First-principles data

| crystal | symmetry | system | measured | functional | remark | result |
|---|---|---|---|---|---|---|
| Mn2Fe2Co | C2/m | (100) surface, 5.7 Å film | - | DFT-PBEsol | - | near-Fermi-level density of states (DOS, window half-width ≈ 0.2 eV) 1.372 states/eV per atom; spin polarization near the Fermi level 22.39 %; maximum local spin moment 2.857 μB |
| ZrO2 | Pca21 | (100) surface, 5.3 Å film | ZrO2 (phase not stated): electron affinity = 2.07 eV | HSE06@PBE | - | electron affinity (EA) 2.9 eV |
| Zr2SnPtS8 (zirconium tin platinum sulfide) | C2/m | nanosheet, 2 layers | - | r2SCAN+D3(BJ) | - | avg. NN distance rNN 2.466 Å; distance between the outermost atomic planes 8.804 Å; mean interlayer d-spacing 5.808 Å |
| SrTiTe3 (strontium titanium telluride) | P63/mmc | - | - | MACE-MPA-0 (machine-learned potential) | - | formation enthalpy -1.0 eV atom⁻¹ |
| Bi2S3 (bismuth sulfide) | R-3m | nanosheet, 1 layer | - | r2SCAN+D3(BJ) | - | cleavage energy 0.3 J/m2 |
| Sc5InN6 | P2/m | neutral In-on-Sc antisite (site 2 of 3), 24-atom cell, from the pure elements | - | DFT-PBE | doubtful: it includes the strain energy of another functional's geometry | energy of formation 4.8 eV |
| Si2GeN4 | P1 | Ga substituting for Ge (site 2 of 4), 1 in 4 | - | AM05 | doubtful: the moment doesn't fit the electron count, so bands are partly filled on this k-mesh | total magnetization of the cell 0.506 μB; maximum local spin moment 0.103 μB |
| Zn4SnSiO8 | F-43m | N-on-O substitution (1-fold site), 1 in 32 | - | DFT-PBEsol | - | substitution energy E_sub 4.5 eV |
| Ta3Cu | Pm-3m | (111) surface, 7.0 Å film | - | PW91 | - | calculated Eg 0.0 eV |
| Cd3ZnS4 | P1 | neutral Li interstitial, 32-atom cell | - | DFT (LDA) | - | maximum host-atom displacement Δr_max 0.141 Å |
| As2Se2S | - | nanosheet | - | DFT-PBE | - | formation enthalpy -0.1 eV atom⁻¹ |
| Mn3FeCo4P4 | Pm | - | - | DFT-PBE | - | net magnetization 0.9 μB per atom |
| HfTe5 | - | sheet | - | DFT-HSE06 | doubtful: the k-points may have missed a band edge, or a crossing of bands | electron affinity (EA) 4.3 eV |
| intermetallic MnCuInAl(110) surface | P4mm | 8.4 Å film | - | DFT-PBE | - | near-Fermi-level density of states (DOS, window half-width ≈ 0.2 eV) 0.519 states/eV per atom; maximum local spin moment 3.367 μB |
| InGaAl2P4 (indium gallium aluminum phosphide) | P3m1 | - | - | DFT-PBEsol | - | lattice parameter a 3.921 Å; length of lattice vector c 12.94 Å; calculated density 3.493 g/cm3; avg. NN distance rNN 2.384 Å; shortest interatomic distance 2.359 Å |
| In5P3AsSb | Cm | neutral As-on-P antisite (site 2 of 3), 30-atom cell, from the pure elements | - | PET-OMat-S+D3(BJ) (machine-learned potential) | - | energy of formation 0.0 eV |